Simulation summary

According to PBEsol, the B step (close-packed, with a triangular microfacet) on the (111) surface of Co (Fm-3m) (unreconstructed, one layer high, from the vicinal (775) surface with terraces 13.4 Å wide) has an E_step(unrelaxed) − E_step(relaxed) per step period of 36 meV, an additional missing neighbours per period along the step compared with the terraces (within 2.94 Å) of 2, a step-edge repeat length of 2.45 Å and a step height of 2.00 Å.
At the PBEsol level, the step edge parallel to [1-12] between (110) terraces of cubic Ir (Fm-3m) (obtained from the unreconstructed stepped (11 9 -1) surface with single-layer steps and 11.1 Å terraces) shows an E_step(unrelaxed) − E_step(relaxed) per step period of 108 meV, an additional missing neighbours per period along the step compared with the terraces (within 3.25 Å) of 1, a step-edge repeat length of 4.70 Å and a step height of 1.36 Å.